Calculated properties

PBEsol (partly with r²SCAN force constants) + T-matrix and Boltzmann transport predicts that La_In in bixbyite indium(III) oxide (space group Ia-3) (indium site of point symmetry C2, charge-neutral, defect density 1e20 cm⁻³, 300 K, single-mode relaxation-time approximation) (remark: the same calculation in r2SCAN missed its lab check) has a ν at 50% cumulative κ_L of 1.3 THz and a mean free path below which phonons carry 50% of the heat of 110 nm.
r²SCAN gives an extra Co atom in amorphous HfO2 (charge -1, mean over cells' lowest sites) (remark: a learned potential made the glass) a Bader charge on the Co atom of -0.05 e and a total spin magnetic moment of 0 μB.
transition-state theory on optB88-vdW//r²SCAN+rVV10 predicts that bis(ethylcyclopentadienyl)ruthenium adsorbed on a full inhibitor layer of butanethiol (bound by BuSH → C4H9S* + ½ H2; 5.9 per nm²) on Mo (110), bare (1.54 nm² periodic slab model) (remark: not checked against measurements; with estimated vibrations) has a log10(k_des/s⁻¹) for molecular desorption at 150 °C of 11.8 and a log10(k_des/s⁻¹) for molecular desorption at 250 °C of 13.0.
r²SCAN+rVV10 predicts that hydroxylated wurtzite ZnO(0001) with 5.6 bridging OH per nm², after replacing 0.9 OH per nm² by F (in-plane supercell area: 1.08 nm2) (remark: the polar slab has an unscreened field) has a number of severed backbonds in the slab cell of 0.0.
r²SCAN predicts that an In atom (bonded to 6 O; 3.35 Å from the defect) at an O vacancy (charge +2; the missing O was bonded to 1 In and 2 Ga; nearest metals Ga at 1.6 Å, Ga at 2.1 Å, In at 2.3 Å, In at 3.3 Å and Zn at 3.6 Å) in amorphous InGaZnO4 quenched at 270 K/ps (remark: such values missed their lab check, which had only other elements; a learned potential made the glass; includes a lasting rearrangement of the glass) has a ¹¹⁵In NMR quadrupolar coupling parameter C_Q of 177 MHz and an electric-field-gradient (EFG) asymmetry η of 0.06.
GGA-PBEsol predicts that wurtzite-type GaN with zinc substituted on 16.7% and hafnium on 16.7% of the cation sites ((0001) epitaxial film, -2% biaxial strain, alloy modeled by one Ga32Zn8Hf8N48 SQS) (remark: not checked against measurements) has a √(C_33^D/ρ) of 6.65 km/s.
r²SCAN gives the V_S-N_S associate in 2H-molybdenum disulphide (2H polytype, at the measured lattice, charge +1, C3v symmetry, local vibrational mode: the 2nd highest of 2) (remark: the structure may be metastable in r2SCAN; may lie within the host's longitudinal optical band) a Δω_harm (¹⁴N → ¹⁵N at the defect N) of -6.6 cm⁻¹.
PBE0-D3(BJ) gives gaseous WOCl2 (remark: a ground state's spin is unsure) a tungsten-chlorine bond length (central atom to ligand atom) of 2.263 Å, a tungsten-oxygen bond length (central atom to ligand atom) of 1.67 Å, a Knizia IAO charge on the central W atom of 1.24 e and a QTAIM charge on the central W atom of 1.99 e.
ωB97X-D3(BJ) predicts that the transition state of the gas-phase ligand exchange SiH3N(CH3)2 + AlH(CH3)2 → SiH4 + Al(N(CH3)2)(CH3)2 (singlet reaction channel) has a d(Al–N) of the forming bond of 1.91 Å and a Mayer bond order (MBO) of the Al–N bond being formed of 0.65.
rev-vdW-DF2 gives SiH2OCH3/NbSi2(10-12) (Si-terminated) (remark: the surface itself rearranges) a d_min(O–Si), adsorbate O to surface Si of 1.83 Å, a d_min(Si–Nb), adsorbate Si to surface Nb of 2.60 Å, a shortest Si_ads–Si_surf distance of 2.77 Å, a d_min(H–Nb), adsorbate H to surface Nb of 1.96 Å, a d_C–H of the adsorbed species of 1.10 Å and a d_C–O of the adsorbed species of 1.46 Å.
RPBE ΔSCF on r²SCAN+rVV10 geometries gives a surface Si atom (bonded to 3 Co and 2 Si, and to C of the adsorbate; level with the adsorbate-free surface's top heavy atom) beside intact adsorbed hexafluoroacetylacetone (enol) on bare CoSi2(111), ending in a Si-Co-Si trilayer (coverage 0.91 per nm²) (remark: its lab check passed, but had no case like this) a Si 2p3/2 binding energy (referenced to the Fermi level, calibrated to one measured line) of 99.39 eV and a Si 2p3/2 BE shift from the substrate signal of -0.11 eV.
harmonic transition-state theory on optB88-vdW//rev-vdW-DF2 predicts that the reaction SiHCl2* → SiHCl* + Cl* on Si-terminated NiSi2(111) (remark: the same calculation in rev-vdW-DF2 missed its lab check on barriers) has a log10 of the forward rate coefficient in s⁻¹ at 200 °C of 4.0, a log10 of the forward rate coefficient in s⁻¹ at 300 °C of 5.5, a log10 of the forward rate coefficient in s⁻¹ at 400 °C of 6.5 and a log10(k_rev/s⁻¹) at 300 °C, per site at unit coverages of 5.0.
ωB97M-V/SMD//B3LYP-D4 gives the aqueous cleavage of the Si-O bond of Si(CH3)2(OH)-OSiH3 (a cluster model of a low-k organosilicate) by HF2⁻ (3 further explicit waters, etchant at 1 mol/L, associative path) (remark: this method missed its lab check) a G(reactant complex) − G(separated reactants) at 25 °C of 18.3 kJ mol⁻¹, an activation free energy from the separated reactants to the first transition state (Si–F bond formation) at 25 °C of 70.0 kJ mol⁻¹, a ΔG of the adduct intermediate with respect to the separate reactants at 25 °C of 61.0 kJ mol⁻¹, a relative Gibbs energy of TS2 (Si-O cleavage and H transfer, 25 °C, separated reactants = 0) of 61.3 kJ mol⁻¹ and a Gibbs energy ΔG of the post-reactive complex relative to the reactants at infinite separation (25 °C) of 18.1 kJ mol⁻¹.
r²SCAN + a Boltzmann size-effect model gives Pb (space group Fm-3m) ((001) top surface, current along [110], single crystal with fully diffuse surfaces) (remark: not checked against measurements; the phonons aren't converged; the lattice has imaginary phonons at 295 K in one or more functionals) a resistivity of a 5 nm wide square wire at 295 K of 34.8 micro-ohm cm, a resistivity of a 10 nm wide square wire at 295 K of 25.8 micro-ohm cm and a resistivity of a 20 nm wide square wire at 295 K of 21.5 micro-ohm cm.
ωB97M-V/SMD//B3LYP-D4 with no outer waters gives the aqueous conversion of [In(C2H3O2)(OH)(H2O)4]⁺ (octahedral, singlet, ligand bound by 1 carboxyl O) to [In(C2H3O2)(OH)(H2O)4]⁺ (pentagonal bipyramidal, singlet, ligand bound by 2 carboxyl O) (ligand, in any protonation state: acetate) (remark: not checked against measurements) a ΔG⦵ at 25 °C of 1.7 kJ mol⁻¹.
r²SCAN+rVV10 predicts that the band of the twist of CH2 bonded to C and N (4 modes per cell) at the reacting site after the step Hf(NEtMe)4 → Hf(NEtMe)3* + NEtMe* on bare α-quartz SiO2(0001), closed by siloxane bridges (slab model with a cell area of 1.4 nm²) (remark: the product may have lower forms) has a contribution of the assigned motion to the band of 63 %.
HSE gives wz-AlN with a cation-site B concentration of 8.33% (stress-free, Al44B4N48 SQS supercell, one configuration) a √(C_33^D/ρ) of 11.25 km/s.
PBEsol ΔSCF on r²SCAN geometries gives the Sn_Hf-Al_Hf associate in monoclinic hafnia (space group P2_1/c) (charge -3, atom: Al with 6 O at 1.84 to 2.17 Å, part of the defect) (remark: such values missed their lab check, which had only other elements) a ΔE_B(Al 2p) relative to Al_Hf (q = -1) of -0.62 eV.
r²SCAN gives a-In-Ga-Zn-O (In:Ga:Zn = 1:3:6) containing an H_i defect (model 6 (154 atoms/cell)) (remark: a learned potential made the glass; not checked against measurements) an average site energy over all O sites, referenced to the lowest-energy configuration found, q = +1 of 0.58 eV and a σ_E over all O sites, q = +1 of 0.37 eV.
PBE0-D3(BJ)//ωB97X-D3(BJ) predicts that Cl atom elimination from ZnCl2 upon gas-phase electron capture to leave the ZnCl⁻ anion (remark: not checked against measurements) has a reaction threshold energy from thermochemistry at 0 K of 2.26 eV.
HSE06 (partly with r²SCAN force constants) + T-matrix gives La_Ge in zinc blende Ge0.5Si0.5 (chemically ordered cell, net defect charge -1, La relaxes to a quasi-interstitial position next to its vacated site) (remark: not checked against measurements; from a small supercell, whose images affect the defect strongly; the real, disordered material conducts heat much less well; rough, as an atom is too loosely held to be harmonic) a frequency of resonant phonon scattering of 0.95 THz.
B2GP-PLYP-D3(BJ)//ωB97X-D3(BJ) predicts that the gas-phase dissociative electron attachment e⁻ + ZrCl3Br → ZrCl3⁻ + Br (remark: not checked against measurements; a ground state's spin is unsure; spin-contaminated) has a reaction threshold energy from thermochemistry at 0 K of 3.01 eV.
GGA-PBEsol gives silicon-doped wurtzite GaN (12.5% of the cation sites) with 4.17% compensating cation vacancies (stress-free, Ga40Si6N48 SQS supercell, one configuration) (remark: not checked against measurements) a k_t^2 of 1.8 %.
r²SCAN with half a core hole predicts that an O atom (neighbours Zn at 2.05 Å (which has 4 O), In at 2.15 Å (6 O), In at 2.21 Å (5 O), In at 2.27 Å (6 O); 2.4 Å from the defect) at an O vacancy (charge +2; the missing O was bonded to 4 In; nearest metals In at 2.2 Å, In at 2.4 Å, In at 2.4 Å, In at 2.4 Å and Zn at 3.6 Å) in amorphous In-Ga-Zn-O (In:Ga:Zn = 5:1:3) (broadened by 1 eV, energy scale aligned to the experimental peak of ZnO) (remark: such values missed their lab check; a learned potential made the glass) has a X-ray absorption onset E_onset at the O K edge (0.25 Mb criterion) of 531.55 eV, a normalized first moment of the O K-edge XAS spectrum over 528–548 eV of 538.01 eV, an oxygen K-edge absorption peak energy (1st of 4 peaks) of 533.7 eV, a photon energy of O K-edge absorption peak 2 of 4 of 537.4 eV, an O K-edge photoabsorption peak location (no. 3 of 4) of 539.3 eV and a photon energy of the 4th of 4 absorption maxima at the oxygen K edge of 546.1 eV.
HSE gives wurtzite Zn0.67Mg0.33O with Sr on 4.17% of the cation sites (stress-free, one quasi-random Zn30Mg16Sr2O48 cell, single domain) (remark: not checked against measurements) a stiffness coefficient C11 of 198 GPa, a stiffness coefficient C12 of 110 GPa, a stiffness coefficient C13 of 97 GPa, a stiffness coefficient C33 of 182 GPa and a stiffness coefficient C44 of 45 GPa.
HSE gives Ga_N in α-gallium nitride (spin state with total moment 0 μB for defect charge +4 and 1 μB for defect charge +3) (remark: one charge is never the lowest (negative U); such values missed their lab check) a PL band width W(0 K) for electron capture by the +4 state of 0.38 eV.
RPBE//r²SCAN+rVV10 gives the reaction Sc (adatom) + Al (top layer) → Sc (top layer) + Al (adatom) (an adatom's exchange into the top layer) on clean (10-10) face of AlN (1.23 nm² simulation cell) (remark: not checked against measurements) an activation energy E_a of 1.54 eV and a reverse barrier of 1.88 eV.
PBEsol ΔSCF on r²SCAN+rVV10 geometries predicts that an O atom (in ClMoO2; bonded to Mo, and to Ti of the surface) of reacted MoO2Cl2 (split into ClMoO2 (on Si and Ti) and Cl (on Ti)) on bare C54-TiSi2(001) (coverage 0.64 per nm²) (remark: its lab check passed, but had no case like this; the thin slab distorts; the surface is metastable, as it has a lower form; other products may be lower) has an O 1s binding energy (referenced to the Fermi level, calibrated to one measured line) of 530.25 eV.
rev-vdW-DF2 gives the loss of one H atom from adsorbed CHCC to the Ni/Si-terminated NiSi(111) surface, leaving CCC* and H* (remark: this method missed its lab check) a transition-state energy relative to the adsorbed reactant of 1.72 eV.
unimolecular rate theory on ωB97M-V//PBE0-D3(BJ) predicts that gaseous AlH2I (10 Pa in a N2 background of 100 Pa) (remark: this method missed its lab check on main-group rates) has a log10 of the total rate of unimolecular breakdown in one step, in s⁻¹, at 100 °C of -24.7, a log10 of the total rate of unimolecular breakdown in one step, in s⁻¹, at 200 °C of -17.2, a log10 of the total rate of unimolecular breakdown in one step, in s⁻¹, at 300 °C of -12.3, a log10 of the total rate of unimolecular breakdown in one step, in s⁻¹, at 400 °C of -8.9 and a temperature needed for one-step unimolecular decomposition at a total rate of 0.01 s⁻¹ of 780 °C.
r²SCAN predicts that an O atom (bonded to 1 In and 2 Ga; to 1 In and 3 Ga without the defect; 3.56 Å from the defect) at interstitial H (charge +1; as a hydroxyl; nearest metals Zn at 2.4 Å, In at 2.5 Å, Ga at 2.5 Å, Ga at 2.5 Å and Zn at 2.6 Å) in amorphous In-Ga-Zn-O (In:Ga:Zn = 2:1:2) (remark: such values missed their lab check; a learned potential made the glass; the sign means little, as η is near 1) has a ¹⁷O C_Q of 3.95 MHz and an electric-field-gradient (EFG) asymmetry η of 0.98.
r²SCAN gives P on Cu's site at the intrinsic stacking fault on (111) in Cu (space group Fm-3m) a Bader charge on P at the site closest to the fault plane of -0.58 e, a distance between phosphorus and its closest atom, for P on the site nearest the fault plane of 2.521 Å, a Bader charge of P far from the fault of -0.57 e, a distance between P and its closest neighboring atom, far from the fault of 2.528 Å and a relaxation volume at a bulk-like site far from the fault plane of 1.3 Å^3.